Simulation summary

| Formula | Case | Theory | Remark | Change in vacuum level on adsorption (after minus before) [eV] |
|---|---|---|---|---|
| hydroxylated (-111) surface of monoclinic HfO2 with 2.3 terminal and 2.3 bridging OH groups per nm² | adsorbed product of the step O-H* + Zr(NMe2)4 → O-Zr(NMe2)3* + HNMe2, areal coverage of 0.76 per square nanometer | r2SCAN on r2SCAN+rVV10 geometries | the product may have lower forms | -0.63 |
| hydroxylated α-Al2O3(0001) surface with 15.3 bridging OH groups per nm² | adsorbed product of the step O-H* + Ta(NMe2)5 → O-Ta(NMe2)4* + HNMe2, areal coverage of 0.73 per square nanometer | r2SCAN on r2SCAN+rVV10 geometries | the product may have lower forms | 0.15 |
| α-cristobalite SiO2 (101) with silanol number αOH = 4.9 nm⁻² (single silanols) | adsorbed product of the step Hf-O-H* + LaCp3 → Hf-O-La(C5H5)2* + CpH (earlier: HfCl4 binds at O-H and loses Cl as HCl, then H2O replaces the grafted group's Cl with OH, releasing HCl (three times)), areal coverage of 0.61 per square nanometer | r2SCAN on r2SCAN+rVV10 geometries | the product may have lower forms | -0.55 |
| bare Si(100), with buckled dimers (p(2×2)) | reacted Si2H6 (split into 2 × SiH3 (on Si)), coverage 0.85 per nm² | r2SCAN on r2SCAN+rVV10 geometries | other products may be lower | -0.17 |
| (OH + H)/Si0.5Ge0.5(100) (Si–OH and Ge–H on each dimer, alternate sides of the row) | reacted O3 (split into 3 × O (on Si)), areal coverage of 0.82 per square nanometer | r2SCAN on r2SCAN+rVV10 geometries | one random arrangement of the alloy; other products may be lower | 0.04 |
| β-Si3N4(0001) slab terminated by 6.0 NH2 and 6.0 NH per square nanometer of surface | reacted H2Se (split into HSe (with no bond to the surface) and H (on N)), areal coverage of 0.67 per square nanometer | r2SCAN on r2SCAN+rVV10 geometries | other products may be lower | 1.17 |
| bare a-InGaZnO4 | intact adsorbed Cl2, areal coverage of 0.86 per square nanometer | r2SCAN on r2SCAN+rVV10 geometries | one small patch, and a learned potential made the glass; partly dissociated, with a bond stretched by over 18%; at best metastable, as a reacted form is lower | -0.02 |
| hydroxylated anatase TiO2(001), with 4.7 terminal OH per nm² | adsorbed product of the step O-Ti(NMe2)3* + H2O → O-Ti(NMe2)2(OH)* + HNMe2 (earlier: Ti(NMe2)4 binds at O-H and loses NMe2 as HNMe2), coverage 0.78 per nm² | r2SCAN on r2SCAN+rVV10 geometries | the real surface's full reconstruction is left out; the product may have lower forms | -0.73 |
| AlN(0001) with its top Al layer fully capped by NH2 and NH3 in a 3:1 ratio | reacted HF (split into F (on Al) and H (on N)), areal coverage of 1.00 per square nanometer | r2SCAN on r2SCAN+rVV10 geometries | the slab has an unscreened polarization field; other products may be lower | 0.23 |